Relaxed structures from a DFT study of N on P's site at the In core of the 90° Shockley partial in InP (F-43m)

They can include metastable forms and reference structures, such as a clean host or a free molecule. Learned potentials proposed many of the starting structures, and made any amorphous part.

The defect in the dipole's cell (In288NP287), relaxed in r2SCAN:
576
Lattice="20.4103 -20.5032 0.021 22.9027 20.5032 -0.0398 0 0 16.707" pbc="T T T"
P 11.414 -10.653 0.021
P 21.139 -7.267 0.001
P 28.304 -7.269 -0.001
In 23.548 -6.402 -0.001
In 30.703 -6.434 0.021
P 30.785 -3.866 0.008
P 37.696 -3.931 -0.001
P 23.696 -3.839 -0.006
In 3.96 -2.974 0.027
P 3.64 -0.432 0.018
P 36.884 2.94 -0.007
P 22.068 2.99 -0.013
In 17.36 3.89 -0.008
In 24.486 3.868 -0.015
P 17.434 6.436 0.001
P 24.599 6.424 -0.008
P 31.884 6.368 0.038
In 19.825 7.278 -0.007
In 27.019 7.275 -0.002
In 34.307 7.265 -0.007
P 12.642 9.776 -0.016
P 19.841 9.831 0.001
P 27.055 9.838 -0.007
In 15.035 10.617 0.03
In 22.236 10.695 -0.011
In 29.472 10.703 0.005
P 22.188 13.254 -0.016
P 29.437 13.268 -0.014
In 17.39 14.023 -0.004
In 24.594 14.109 -0.02
P 24.456 16.665 -0.033
In 19.643 17.494 -0.031
In 31.869 3.787 0.112
P 15.005 13.169 0.086
In 14.495 0.579 0.184
In 33.187 -3.086 0.287
P 33.939 -0.613 0.9
In 11.997 0.583 1.471
P 36.013 -0.626 1.742
P 12.742 -3.715 1.923
In 12.666 -6.291 2.027
P 30.054 -0.497 2.005
In 25.385 0.446 1.99
In 40.884 0.448 2.026
P 11.407 3.034 2.009
In 6.752 3.855 2.005
In 13.772 3.934 2.042
In 9.059 7.268 2.021
P 22.891 20.067 2.015
P 17.637 -17.508 2.085
In 20.052 -16.654 2.087
P 19.919 -14.1 2.089
P 27.084 -14.092 2.055
In 15.033 -13.262 2.097
In 22.33 -13.258 2.079
P 15.036 -10.682 2.092
P 22.29 -10.697 2.083
P 29.447 -10.691 2.072
In 31.856 -9.907 2.085
In 17.465 -9.824 2.093
In 24.686 -9.826 2.088
In 10.209 -9.736 2.108
P 31.844 -7.366 2.091
P 17.517 -7.256 2.097
P 24.722 -7.269 2.085
P 10.215 -7.143 2.086
In 19.945 -6.407 2.09
In 27.121 -6.425 2.083
P 27.229 -3.865 2.074
P 5.222 -3.821 2.117
P 20.098 -3.845 2.094
In 36.517 -3.141 2.101
In 22.523 -2.969 2.078
In 29.625 -3.039 2.093
In 7.643 -2.908 2.143
In 15.27 -2.926 2.054
P 15.88 -0.436 2.103
P 22.943 -0.428 2.055
In 4.787 0.414 2.145
In 18.259 0.423 2.099
P 4.384 2.958 2.075
P 18.497 2.98 2.079
P 25.708 2.994 2.06
In 35.549 3.727 2.079
In 28.163 3.829 2.071
In 20.891 3.852 2.08
P 35.509 6.326 2.068
P 21 6.409 2.083
P 28.243 6.398 2.08
P 13.834 6.469 2.078
In 30.677 7.25 2.13
In 16.239 7.258 2.09
In 23.401 7.279 2.083
P 16.243 9.805 2.113
P 23.434 9.839 2.082
P 30.704 9.833 2.093
In 18.634 10.66 2.091
In 25.845 10.698 2.083
P 18.587 13.215 2.093
P 25.809 13.259 2.075
In 20.974 14.088 2.075
In 28.225 14.127 2.084
P 20.842 16.645 2.059
In 23.229 17.517 2.053
In 34.225 -6.543 2.22
P 7.236 -0.371 2.173
P 33.037 2.889 2.249
P 34.169 -4.002 2.407
In 32.357 0.419 2.649
P 12.31 -0.423 3.858
P 39.588 -0.432 4.046
In 28.832 0.43 4.038
In 37.103 0.431 3.989
P 13.856 -7.179 4.149
In 11.637 -2.887 4.088
P 26.446 -0.439 4.128
P 14.913 2.972 4.116
P 36.856 2.975 4.148
P 7.867 3.099 4.132
In 39.298 3.84 4.127
In 10.255 3.938 4.108
P 10.252 6.479 4.115
P 24.435 16.645 4.145
In 19.641 17.528 4.134
P 21.229 -17.523 4.182
In 23.629 -16.664 4.183
P 16.28 -14.103 4.179
P 23.509 -14.112 4.176
In 25.908 -13.269 4.163
In 18.703 -13.249 4.176
P 11.415 -10.664 4.189
P 18.679 -10.689 4.176
P 25.857 -10.713 4.169
In 28.251 -9.879 4.165
In 13.833 -9.763 4.172
In 21.095 -9.839 4.172
P 21.141 -7.278 4.172
P 28.25 -7.335 4.172
In 30.662 -6.595 4.185
In 16.309 -6.364 4.18
In 23.546 -6.407 4.172
In 9.027 -6.228 4.195
P 30.644 -4.07 4.165
P 37.706 -3.902 4.203
P 16.426 -3.8 4.185
P 23.687 -3.849 4.165
P 9.058 -3.623 4.203
In 3.937 -2.999 4.191
In 18.895 -2.968 4.175
In 26.092 -2.987 4.16
P 3.54 -0.457 4.183
P 19.351 -0.435 4.227
In 1.141 0.431 4.152
In 14.705 0.4 4.19
In 21.783 0.435 4.172
P 22.082 2.986 4.162
P 29.358 2.951 4.182
In 17.302 3.828 4.159
In 24.5 3.856 4.153
P 17.403 6.387 4.177
P 24.614 6.419 4.163
P 31.88 6.358 4.242
In 19.798 7.247 4.171
In 34.309 7.249 4.162
In 12.649 7.285 4.166
In 27.033 7.281 4.166
P 12.64 9.825 4.172
P 19.824 9.803 4.176
P 27.079 9.85 4.165
In 15.049 10.612 4.209
In 22.219 10.675 4.17
In 29.501 10.734 4.177
P 22.172 13.233 4.165
P 29.509 13.314 4.162
In 17.395 14.044 4.187
In 24.573 14.091 4.16
In 8.357 0.581 4.338
In 31.853 3.778 4.332
P 15.027 13.153 4.262
In 32.93 -3.124 4.487
P 32.26 -0.633 5.126
In 10.827 0.583 5.647
P 30.179 -0.629 5.949
P 36.141 -0.495 6.138
In 40.827 0.434 6.149
In 29.586 -3.125 6.238
In 25.355 0.459 6.244
P 11.42 3.032 6.17
In 20.884 3.838 6.247
In 13.811 3.853 6.22
In 28.128 3.856 6.244
P 13.83 6.411 6.236
In 9.064 7.274 6.217
P 25.801 13.241 6.245
In 20.97 14.093 6.249
In 28.217 14.103 6.243
P 20.832 16.652 6.227
In 23.221 17.52 6.229
P 22.855 20.071 6.195
P 17.602 -17.518 6.262
In 20.021 -16.662 6.267
P 19.905 -14.105 6.269
P 27.083 -14.077 6.271
In 22.316 -13.255 6.267
In 15.075 -13.219 6.269
P 15.051 -10.652 6.257
P 22.28 -10.696 6.266
P 29.449 -10.682 6.258
In 31.853 -9.879 6.286
In 10.216 -9.758 6.283
In 17.481 -9.815 6.263
In 24.682 -9.841 6.257
P 17.527 -7.254 6.256
P 24.71 -7.284 6.261
P 31.846 -7.338 6.298
P 10.227 -7.172 6.282
In 27.111 -6.454 6.263
In 19.953 -6.408 6.26
In 12.669 -6.297 6.265
P 20.103 -3.851 6.253
P 27.194 -3.898 6.26
P 5.203 -3.848 6.267
P 12.737 -3.714 6.27
In 22.526 -2.978 6.256
In 36.511 -3.046 6.276
In 7.609 -2.912 6.27
In 15.244 -2.913 6.299
P 7.006 -0.421 6.319
P 22.947 -0.438 6.26
In 4.632 0.418 6.301
In 18.114 0.429 6.305
P 4.378 2.975 6.258
P 18.478 2.975 6.252
P 25.688 3.004 6.252
In 6.752 3.875 6.255
In 35.644 3.852 6.28
P 20.996 6.399 6.257
P 28.232 6.416 6.263
P 35.556 6.415 6.255
In 16.225 7.242 6.268
In 23.4 7.265 6.251
In 30.664 7.269 6.307
P 16.239 9.792 6.295
P 23.431 9.826 6.256
P 30.701 9.842 6.272
In 18.631 10.646 6.265
In 25.843 10.681 6.253
P 18.591 13.198 6.266
In 34.238 -6.529 6.366
P 15.653 -0.376 6.413
P 33.224 2.945 6.432
P 34.194 -3.983 6.484
In 33.856 0.468 6.819
P 10.558 -0.441 8.025
In 29.128 0.438 8.192
In 37.376 0.408 8.177
In 25.9 -13.218 8.349
P 25.876 -10.665 8.349
In 28.278 -9.826 8.346
P 13.889 -7.223 8.334
In 23.548 -6.402 8.349
P 16.479 -3.84 8.347
P 23.695 -3.84 8.346
In 18.926 -2.988 8.35
In 26.102 -2.961 8.341
In 11.267 -2.905 8.263
P 19.353 -0.452 8.347
P 26.641 -0.432 8.259
P 39.767 -0.448 8.293
In 21.759 0.439 8.329
P 36.884 2.941 8.349
P 7.926 2.979 8.329
P 22.067 2.988 8.341
P 29.393 2.98 8.311
P 14.994 3.105 8.332
In 10.284 3.894 8.268
In 17.37 3.898 8.346
In 24.485 3.865 8.339
In 39.301 3.854 8.329
P 10.25 6.441 8.298
P 24.597 6.42 8.347
In 12.652 7.247 8.322
In 19.829 7.28 8.348
P 12.647 9.79 8.337
P 27.053 9.827 8.348
In 22.234 10.692 8.344
P 22.181 13.25 8.339
P 29.44 13.247 8.341
In 24.585 14.103 8.333
P 24.452 16.659 8.316
In 19.642 17.497 8.324
P 21.219 -17.525 8.356
In 23.616 -16.662 8.362
P 16.284 -14.09 8.363
P 23.513 -14.104 8.356
In 18.707 -13.24 8.363
P 11.411 -10.651 8.385
P 18.677 -10.678 8.358
In 13.842 -9.793 8.355
In 21.095 -9.83 8.357
P 21.139 -7.268 8.354
P 28.305 -7.27 8.354
In 8.949 -6.358 8.376
In 16.332 -6.394 8.351
In 30.704 -6.434 8.375
P 30.785 -3.865 8.362
P 37.696 -3.927 8.353
P 8.846 -3.805 8.374
In 3.962 -2.986 8.36
P 3.536 -0.45 8.419
In 1.116 0.425 8.359
In 8.181 0.409 8.428
P 17.438 6.442 8.356
P 31.884 6.367 8.395
In 27.018 7.267 8.353
In 34.306 7.266 8.351
P 19.839 9.832 8.356
In 15.041 10.625 8.384
In 29.472 10.687 8.362
P 15.007 13.175 8.44
In 17.393 14.026 8.35
In 14.536 0.592 8.544
In 31.869 3.787 8.466
In 33.188 -3.085 8.641
P 33.941 -0.612 9.254
In 12.04 0.606 9.797
P 36.013 -0.626 10.098
P 12.741 -3.707 10.293
In 25.386 0.447 10.344
P 17.637 -17.508 10.447
P 19.919 -14.1 10.449
P 27.083 -14.084 10.424
P 15.037 -10.683 10.448
P 22.29 -10.696 10.442
P 29.448 -10.69 10.43
In 31.857 -9.906 10.441
In 17.466 -9.824 10.448
In 24.686 -9.824 10.436
P 31.845 -7.365 10.446
P 24.722 -7.268 10.436
In 19.946 -6.407 10.444
In 27.121 -6.424 10.436
In 12.667 -6.285 10.389
P 27.229 -3.864 10.428
P 20.099 -3.846 10.449
In 22.524 -2.969 10.431
In 29.625 -3.039 10.446
In 15.272 -2.927 10.414
P 30.054 -0.496 10.359
P 22.944 -0.427 10.41
In 40.884 0.449 10.408
P 4.387 2.961 10.418
P 11.418 3.043 10.357
P 18.5 2.98 10.434
P 25.708 2.995 10.415
In 35.549 3.728 10.435
In 28.163 3.83 10.426
In 6.755 3.865 10.408
In 13.779 3.944 10.397
In 20.893 3.852 10.435
P 35.509 6.326 10.424
P 21.002 6.41 10.438
P 28.244 6.399 10.437
P 13.837 6.477 10.431
In 9.061 7.269 10.383
In 16.242 7.262 10.445
In 23.402 7.28 10.437
P 23.435 9.84 10.436
In 18.635 10.663 10.447
In 25.846 10.699 10.435
P 18.588 13.216 10.448
P 25.811 13.26 10.425
In 20.975 14.089 10.431
In 28.226 14.129 10.428
P 20.842 16.647 10.412
In 23.229 17.518 10.403
P 22.891 20.069 10.433
In 20.052 -16.654 10.456
In 15.034 -13.262 10.452
In 22.329 -13.257 10.452
In 10.21 -9.732 10.481
P 17.518 -7.257 10.452
P 10.217 -7.138 10.481
P 5.221 -3.82 10.457
In 36.517 -3.141 10.457
In 7.638 -2.901 10.494
P 15.883 -0.438 10.477
In 4.79 0.417 10.477
In 18.262 0.423 10.463
In 30.677 7.251 10.488
P 16.244 9.808 10.467
P 30.706 9.835 10.455
In 34.225 -6.542 10.575
P 33.037 2.889 10.605
P 7.236 -0.372 10.675
P 34.169 -4.002 10.762
In 32.357 0.419 11.002
P 12.265 -0.392 12.203
In 37.098 0.431 12.347
In 11.61 -2.86 12.442
P 39.58 -0.436 12.414
In 28.832 0.431 12.391
P 21.252 -17.525 12.542
P 16.28 -14.103 12.534
P 23.517 -14.136 12.539
In 18.703 -13.249 12.534
In 25.898 -13.248 12.515
P 18.68 -10.689 12.53
P 25.853 -10.698 12.523
In 28.252 -9.877 12.521
In 13.835 -9.76 12.527
In 21.095 -9.837 12.529
P 21.142 -7.277 12.527
P 28.25 -7.333 12.526
P 13.859 -7.176 12.506
In 30.662 -6.595 12.54
In 16.312 -6.364 12.536
In 23.546 -6.405 12.523
P 30.644 -4.069 12.519
P 16.43 -3.801 12.543
P 23.688 -3.848 12.519
In 3.936 -2.982 12.525
In 18.898 -2.967 12.53
In 26.093 -2.986 12.514
P 26.447 -0.438 12.482
In 1.217 0.434 12.545
In 14.676 0.406 12.546
In 21.786 0.437 12.529
P 7.845 3.016 12.52
P 14.913 2.975 12.47
P 22.084 2.989 12.518
P 29.359 2.952 12.537
P 36.856 2.975 12.504
In 17.304 3.829 12.514
In 39.299 3.84 12.486
In 10.227 3.889 12.46
In 24.502 3.861 12.508
P 10.241 6.441 12.469
P 17.404 6.389 12.532
P 24.617 6.425 12.518
In 19.8 7.25 12.526
In 34.31 7.25 12.519
In 12.636 7.268 12.519
In 27.036 7.292 12.521
P 12.634 9.812 12.526
P 19.829 9.807 12.53
P 27.084 9.863 12.52
In 22.224 10.681 12.525
In 29.504 10.755 12.533
P 22.18 13.239 12.519
P 29.512 13.341 12.516
In 17.392 14.041 12.542
In 24.583 14.1 12.513
P 24.44 16.654 12.494
In 19.643 17.527 12.489
In 23.667 -16.7 12.562
P 11.418 -10.664 12.552
In 9.013 -6.162 12.575
P 37.707 -3.904 12.558
P 9.02 -3.535 12.602
P 3.646 -0.437 12.584
P 19.354 -0.434 12.587
P 31.881 6.36 12.598
In 15.043 10.605 12.563
P 15.025 13.147 12.617
In 31.852 3.779 12.686
In 32.93 -3.124 12.841
In 8.217 0.463 12.98
P 32.258 -0.633 13.48
In 10.814 0.571 14.038
P 30.178 -0.629 14.302
P 36.131 -0.499 14.491
In 40.841 0.436 14.502
P 11.415 3.018 14.523
P 22.875 20.07 14.549
P 17.613 -17.516 14.616
In 20.036 -16.665 14.621
P 19.909 -14.107 14.623
P 27.081 -14.039 14.622
In 22.322 -13.262 14.62
In 15.075 -13.218 14.622
P 15.054 -10.652 14.61
P 22.281 -10.702 14.62
P 29.452 -10.686 14.611
In 31.854 -9.882 14.64
In 17.483 -9.814 14.617
In 24.677 -9.834 14.612
In 10.214 -9.741 14.636
P 17.531 -7.254 14.609
P 24.708 -7.278 14.615
P 10.223 -7.15 14.636
In 27.11 -6.452 14.617
In 19.956 -6.407 14.614
In 12.668 -6.286 14.616
P 20.106 -3.85 14.607
P 27.193 -3.897 14.614
P 5.22 -3.755 14.62
P 12.729 -3.703 14.615
In 29.586 -3.124 14.592
In 22.529 -2.977 14.61
In 36.51 -3.048 14.629
In 15.238 -2.911 14.65
In 7.54 -2.604 14.634
P 22.951 -0.438 14.614
In 25.358 0.462 14.598
P 4.441 2.885 14.61
P 18.477 2.976 14.607
P 25.69 3.007 14.606
In 13.805 3.848 14.573
In 20.885 3.843 14.601
In 6.749 3.93 14.594
In 28.129 3.861 14.598
In 35.643 3.851 14.633
P 13.823 6.404 14.59
P 21.002 6.405 14.61
P 28.234 6.422 14.616
P 35.558 6.412 14.608
In 16.219 7.238 14.622
In 9.073 7.27 14.57
In 23.406 7.279 14.604
P 16.237 9.788 14.649
P 23.446 9.843 14.609
P 30.702 9.853 14.625
In 18.63 10.644 14.618
In 25.858 10.713 14.607
P 18.593 13.198 14.619
P 25.834 13.282 14.598
In 20.973 14.094 14.602
In 28.251 14.175 14.597
P 20.839 16.654 14.58
In 23.229 17.522 14.583
P 31.846 -7.34 14.652
In 34.237 -6.531 14.72
N 7.037 -0.427 14.714
In 4.974 0.301 14.658
In 18.104 0.43 14.657
In 30.664 7.278 14.661
P 34.194 -3.986 14.838
P 15.637 -0.373 14.763
P 33.223 2.945 14.785
In 33.85 0.468 15.174
P 10.513 -0.453 16.39
In 8.061 0.315 16.538
In 29.129 0.438 16.545
In 37.371 0.407 16.523
In 11.252 -2.907 16.609
P 39.759 -0.453 16.631
P 26.643 -0.431 16.613
P 7.895 2.918 16.627
In 10.256 3.849 16.62
P 21.243 -17.527 16.704
In 23.655 -16.698 16.687
P 16.284 -14.09 16.714
P 23.522 -14.129 16.701
In 18.707 -13.24 16.712
In 25.893 -13.205 16.703
P 18.677 -10.678 16.711
P 25.873 -10.655 16.703
In 13.843 -9.792 16.704
In 21.094 -9.829 16.707
In 28.278 -9.826 16.696
P 13.891 -7.222 16.679
In 16.333 -6.393 16.702
In 8.928 -6.303 16.706
P 16.479 -3.839 16.695
P 8.803 -3.736 16.678
In 18.926 -2.987 16.701
In 26.102 -2.961 16.695
P 19.353 -0.452 16.693
In 1.191 0.428 16.675
In 21.759 0.441 16.68
P 29.393 2.98 16.664
P 14.982 3.091 16.685
In 39.302 3.854 16.678
P 10.24 6.407 16.65
In 12.639 7.23 16.678
